1. TaNb$_2$Co$_6$Cu$_3$ (Immm, No. 71): HSE06 N(E) within ~0.4 eV of E$_F$ 0.225 states/eV per atom, NbCo$_2$Cu–TaCo$_2$Cu mixing energy (Fm-3m endmembers as reference) 0.399 meV atom⁻¹
2. ZrNbTi2Ge2 (I4mm): r²SCAN N(E) within ~0.4 eV of E$_F$ 0.731 states/eV per atom, largest normal-mode wavenumber at the simulation cell's Brillouin-zone center 351.1 cm⁻¹, NbTiGe–ZrTiGe mixing energy (I4/mmm endmembers as reference) -4.762 meV atom⁻¹
3. Pt$_2$PdGa (Fmmm, No. 69): r²SCAN N(E) within ~0.4 eV of E$_F$ 0.577 states/eV per atom
4. NbPtPd4 (P2/m): HSE06 N(E) within ~0.4 eV of E$_F$ 0.450 states/eV per atom
5. CrMo$_2$Ir$_6$Zn$_3$ (Cmmm, No. 65): PBEsol N(E) within ~0.4 eV of E$_F$ 0.586 states/eV per atom, Hill-averaged shear modulus G$_H$ 133.7 GPa, Hill Young's modulus E$_H$ 343.8 GPa, largest normal-mode wavenumber at the simulation cell's Brillouin-zone center 255.3 cm⁻¹, MoIr$_2$Zn–CrIr$_2$Zn mixing energy (P4/mmm endmembers as reference) 8.284 meV atom⁻¹, polycrystalline Poisson's ratio ν (Hill average) 0.286
6. Hg$_3$PtSn$_8$ (Pm-3m, No. 221): PBEsol (remark: doubtful) N(E) within ~0.4 eV of E$_F$ 0.549 states/eV per atom
7. Ca2Sn3Al (P1): optB88-vdW N(E) within ~0.4 eV of E$_F$ 0.470 states/eV per atom
8. CdPtAgAu$_5$ (Immm, No. 71): LDA N(E) within ~0.4 eV of E$_F$ 0.336 states/eV per atom
9. 4Hb-TaS2 (P63/mmc), -2.25% biaxial strain in the (11-20) plane: HSE06+D3(BJ) N(E) within ~0.4 eV of E$_F$ 0.393 states/eV per atom, strain energy per atom 9.160 meV atom⁻¹, average in-plane stress (tensile positive) -3.793 GPa
10. TaWV$_2$S$_8$ (Pmm2, No. 25), +0.8% biaxial strain in the (010) plane: TM N(E) within ~0.4 eV of E$_F$ 0.420 states/eV per atom, spin polarization around the Fermi energy -12.83 %, largest local magnetic moment (spin contribution) 1.109 Bohr magnetons
11. In$_2$Al$_4$N$_3$As$_3$ (P3m1, No. 156): r²SCAN N(E) within ~0.4 eV of E$_F$ 0.051 states/eV per atom
12. MoGaO$_4$ (I4$_1$md, No. 109): PBEsol N(E) within ~0.4 eV of E$_F$ 0.398 states/eV per atom, spin polarization around the Fermi energy 41.70 %, Hill-averaged shear modulus G$_H$ 87.10 GPa, Hill Young's modulus E$_H$ 230.7 GPa, C$_{11}$ 360.4 GPa, C$_{12}$ 101.8 GPa